First-principles data

| Formula | System | Functional | Remark | Result |
|---|---|---|---|---|
| the aqueous cleavage of the Sc-O bond of ScF2(H2O)-OSc(OH)2(H2O) (a cluster model of Sc2O3) by H3PO4 | 3 further explicit waters, etchant at 1 mol/L, a path on which the metal first binds the new group | PBE0-D3(BJ)/SMD//B3LYP-D4 | this method missed its lab check; in ωB97M-V/SMD it lies below a neighboring minimum, so is no barrier from that side; includes the metal's uptake of water; the metal may hold too few waters; forms with a further bridge, which can be much lower, were left out | Gibbs free energy of the second transition state (H transfer) relative to the separated reactants at 25 °C -108.5 kJ mol⁻¹ |
| the aqueous cleavage of the Ge-Si bond of Ge(OH)-Si at a corner of a ten-atom cage cut from silicon and capped with H, as on a (111) face, with Si elsewhere (a cluster model of SiGe) by OH⁻ | 3 further explicit waters, etchant at 1 mol/L, associative path | r2SCAN-D4/SMD//B3LYP-D4 | this method missed its lab check; no saddle was found, so a constrained structure stands in for it | ΔG_TS2 relative to the free reactants (Ge-Si breaking, T = 25 °C) 77.2 kJ mol⁻¹ |